Simulation summary

compound  space group  method  result
Na2BaS2  P-3m1, trigonal  HSE06  calculated minimum direct band gap 4.06 eV
stannite Cu2BeSnS4  -  r²SCAN  calculated minimum direct band gap 0.31 eV
half-Heusler TiRhSb  F-43m, cubic  r2SCANh  calculated minimum direct band gap 2.42 eV; volumetric mass density 8.04 g/cc; E_hull (compound itself excluded from the hull) -310 meV per atom
Li2InAlTe4  I-4, tetragonal  HSE06  calculated minimum direct band gap 2.73 eV
Ra3Y4O9  R32, rhombohedral  HSE06  calculated minimum direct band gap 4.44 eV
NaFeAlH6  F-43m, cubic  HSE06  calculated minimum direct band gap 3.92 eV
Rb2KZn2F7  I4/mmm, tetragonal  HSE06  calculated minimum direct band gap 7.93 eV
Ba3S4I2  C2/m, monoclinic  HSE06  calculated minimum direct band gap 3.13 eV